Simulation summary

[GGA-PBEsol] A15 V3As (space group Pm-3n), +1.5% biaxial strain in the (110) plane, other dimensions held: mean distance to the nearest neighbour = 2.422 Å, shortest distance from As to its first shell of neighbours = 2.623 Å, longest distance from As to its first shell of neighbours = 2.648 Å
[GGA-PBE] trigonal HfTaC (space group P3m1), lattice parameters set to TiTaC values: mean distance to the nearest neighbour = 2.173 Å, mean distance from the Hf site to its 3 nearest neighbours = 2.214 Å
[GGA-PBEsol] ZnGa2Se4, sheet: mean distance to the nearest neighbour = 2.410 Å, height between the outermost atoms = 9.517 Å, lattice constant a = 3.843 Å, mean distance from the Se site to its first shell of neighbours = 2.502 Å
[GGA-PBEsol] tetragonal perovskite SRO (space group I4/mcm), (001) plane strained biaxially by +1.6%, remaining dimensions unchanged: mean distance to the nearest neighbour = 2.103 Å, shortest distance from Sr to its first shell of neighbours = 2.558 Å, longest distance from Sr to its first shell of neighbours = 3.047 Å
[GGA-PBE] tetragonal Li6SiWTe8 (space group P-42m), (001) plane strained biaxially by +1.6%, remaining dimensions unchanged: mean distance to the nearest neighbour = 2.641 Å, shortest distance from Te to its first shell of neighbours = 2.550 Å, longest distance from Te to its first shell of neighbours = 2.879 Å
[r²SCAN] tetragonal SnGePb6 (space group P-42m), (001) plane strained biaxially by +1.5%, remaining dimensions unchanged: mean distance to the nearest neighbour = 2.892 Å, shortest distance from Pb to its first shell of neighbours = 2.827 Å, longest distance from Pb to its first shell of neighbours = 3.016 Å
[LDA] altaite (lead telluride), (111) plane strained biaxially by +2.4%, remaining dimensions unchanged: mean distance to the nearest neighbour = 3.246 Å, shortest distance from Te to its first shell of neighbours = 3.246 Å, longest distance from Te to its first shell of neighbours = 3.246 Å
[r²SCAN] zinc-blende mercury sulfide, lattice parameters set to CdS values: mean distance to the nearest neighbour = 2.542 Å, mean distance from the Hg site to its 4 nearest neighbours = 2.542 Å
[GGA-PBEsol] orthorhombic lithium orthotitanate (Li4TiO4) (space group Cmcm), [001]–[010] shear strain: +6.75%: mean distance to the nearest neighbour = 1.878 Å, shortest distance from O to its first shell of neighbours = 1.820 Å, longest distance from O to its first shell of neighbours = 2.144 Å
[GGA-PBEsol] WSeTe, sheet, +2.25% uniaxial strain along a shortest lattice vector, other dimensions held: mean distance to the nearest neighbour = 2.592 Å, height between the outermost atoms = 3.461 Å, shortest distance from Se to its first shell of neighbours = 2.537 Å, longest distance from Se to its first shell of neighbours = 2.551 Å
[GGA-PBEsol] tetragonal GdFe2Si2 (space group I4/mmm), lattice parameters set to GdRu2Si2 values: mean distance to the nearest neighbour = 2.483 Å, mean distance from the Fe site to its 4 nearest neighbours = 2.313 Å
[r²SCAN] monoclinic niobium diantimonide (NbSb2) (space group C2/m), (010) plane strained biaxially by -3.6%, remaining dimensions unchanged: mean distance to the nearest neighbour = 2.790 Å, shortest distance from Sb to its first shell of neighbours = 2.714 Å, longest distance from Sb to its first shell of neighbours = 2.987 Å
[GGA-PBEsol] rhombohedral InAlAsSb (space group R3m), lattice parameters set to GaAlAsSb values: mean distance to the nearest neighbour = 2.518 Å, mean distance from the In site to its 4 nearest neighbours = 2.635 Å
[GGA-PBE] MoNbN2 (space group P-6m2), +1.6% uniaxial strain along [0001], other dimensions held: mean distance to the nearest neighbour = 2.197 Å, shortest distance from Mo to its first shell of neighbours = 2.188 Å, longest distance from Mo to its first shell of neighbours = 2.188 Å
[LDA] tetragonal GaAlP2 (space group P-4m2), lattice parameters set to GaAlAs2 values: mean distance to the nearest neighbour = 2.437 Å, mean distance from the P site to its 4 nearest neighbours = 2.438 Å
[GGA-PBEsol] cubic perovskite rubidium cadmium fluoride, [001]–[110] shear strain: +0.75%: mean distance to the nearest neighbour = 2.392 Å, shortest distance from Rb to its first shell of neighbours = 3.118 Å, longest distance from Rb to its first shell of neighbours = 3.135 Å
[GGA-PBEsol] antiperovskite Cr3GaN (space group Pm-3m), +2% biaxial strain in the (001) plane, other dimensions held: mean distance to the nearest neighbour = 2.066 Å, shortest distance from N to its first shell of neighbours = 1.889 Å, longest distance from N to its first shell of neighbours = 1.927 Å
[GGA-PBEsol] Mg2SiGeN4 (space group Pc), +1.5% biaxial strain in the (010) plane, other dimensions held: mean distance to the nearest neighbour = 1.860 Å, shortest distance from Mg to its first shell of neighbours = 2.093 Å, longest distance from Mg to its first shell of neighbours = 2.145 Å
[rev-vdW-DF2] monoclinic PdSeS (space group P2_1/c), +2% uniaxial deformation along [001], cell otherwise fixed: mean distance to the nearest neighbour = 2.306 Å, shortest distance from S to its first shell of neighbours = 2.131 Å, longest distance from S to its first shell of neighbours = 2.398 Å
[GGA-PBE] Ru2CoPd (space group P4/mmm), on the lattice of Fe2CoPd: mean distance to the nearest neighbour = 2.528 Å, mean distance from the Ru site to its 13 nearest neighbours = 2.669 Å
[GGA-PBE] monoclinic Mg6CdZnO8 (space group C2/m), +2.25% uniaxial deformation along [100], cell otherwise fixed: mean distance to the nearest neighbour = 2.147 Å, shortest distance from Zn to its first shell of neighbours = 2.210 Å, longest distance from Zn to its first shell of neighbours = 2.309 Å
[GGA-PBE] rhombohedral CoNiSi4 (space group R-3m), -2.4% uniaxial deformation along [0001], cell otherwise fixed: mean distance to the nearest neighbour = 2.277 Å, shortest distance from Co to its first shell of neighbours = 2.232 Å, longest distance from Co to its first shell of neighbours = 2.328 Å
[GGA-PBEsol] Pb2TiSnO6 (space group Pmm2), +2.25% shear strain between [100] and [001]: mean distance to the nearest neighbour = 2.025 Å, shortest distance from Pb to its first shell of neighbours = 2.439 Å, longest distance from Pb to its first shell of neighbours = 3.046 Å
[r²SCAN] monoclinic MnGaS2I (space group P2/m), lattice parameters set to MnGaSe2I values: mean distance to the nearest neighbour = 2.566 Å, mean distance from the S site to its 3 nearest neighbours = 2.472 Å
[GGA-PBEsol] hexagonal TiWN2 (space group P-6m2), lattice parameters set to HfWN2 values: mean distance to the nearest neighbour = 2.186 Å, mean distance from the Ti site to its 6 nearest neighbours = 2.266 Å
[r²SCAN] monoclinic La2LuAlO6 (space group C2/m), +1.6% uniaxial deformation along [001], cell otherwise fixed: mean distance to the nearest neighbour = 2.055 Å, shortest distance from O to its first shell of neighbours = 1.926 Å, longest distance from O to its first shell of neighbours = 2.405 Å
[GGA-PBE] wurtzite zinc sulfide (space group P6_3mc), [11-20]–[1-100] shear strain: +1.2%: mean distance to the nearest neighbour = 2.355 Å, shortest distance from S to its first shell of neighbours = 2.355 Å, longest distance from S to its first shell of neighbours = 2.362 Å
[rev-vdW-DF2] trigonal Ge2SbAsTe5 (space group P3m1), (0001) plane strained biaxially by +1%, remaining dimensions unchanged: mean distance to the nearest neighbour = 2.973 Å, shortest distance from Ge to its first shell of neighbours = 2.980 Å, longest distance from Ge to its first shell of neighbours = 3.030 Å
[GGA-PBE] monoclinic aluminum phosphate (AlPO4) (space group P2_1), (010) plane strained biaxially by +3%, remaining dimensions unchanged: mean distance to the nearest neighbour = 1.572 Å, shortest distance from Al to its first shell of neighbours = 1.744 Å, longest distance from Al to its first shell of neighbours = 1.759 Å
[GGA-PBEsol] D022 niobium trialuminide, [110]–[001] shear strain: +0.75%: mean distance to the nearest neighbour = 2.702 Å, shortest distance from Al to its first shell of neighbours = 2.701 Å, longest distance from Al to its first shell of neighbours = 2.879 Å
[GGA-PBE] HfSnS4, ultrathin sheet: mean distance to the nearest neighbour = 2.564 Å, height between the outermost atoms = 2.926 Å, lattice constant a = 3.662 Å, lattice constant b = 6.437 Å, mean distance from the Hf site to its 6 nearest neighbours = 2.573 Å
[PBE+D3(BJ)] trigonal WVS2Se2 (space group P-3m1), lattice parameters set to WMoS2Se2 values: mean distance to the nearest neighbour = 2.420 Å, mean distance from the V site to its 6 nearest neighbours = 2.413 Å